We ran r²SCAN+rVV10 on a Nb dopant on a Hg site in α-HgS (1 in every 12 substituted) and found that its lattice constant a is 4.015 Å, its lattice constant c is 9.650 Å, its mean distance from the doped site to its 2 nearest neighbours is 2.393 Å and its change in volume per atom is -3.884 %.

When Li substituting for Pb in UPbO4 [Pbcm] (1 in 4) is calculated with PBEsol, the lattice constant a is 5.475 Å, the lattice constant b is 7.888 Å, the lattice constant c is 8.173 Å, the mean distance from the doped site to its 3 nearest neighbours is 1.943 Å and the change in volume per atom is -2.253 %.